Computed values

With r²SCAN+D4, we obtain for the (110) surface of rutile MgF2 (space group P42/mnm) (9.8 Å film) an electron affinity of 2.35 eV.
Calculations on a neutral missing S atom (v_S) (site 3 of 3) in Mo3 Re1 S6 Te2 (space group Pmm2) (24-atom host supercell, chemical potentials taken from the elemental phases) with rVV10 yield an E_f of 3.17 eV.
Calculations on Bi1 In1 Pd2 Sb1 (space group C2/m) with DFT (LDA) (remark: doubtful: it includes the strain energy of another functional's geometry) yield a formation energy of -0.35 eV/atom.
With DFT-PBEsol, we obtain for Fr3Y2LuS6 (space group C2/m) a static dielectric constant κ of 13.6.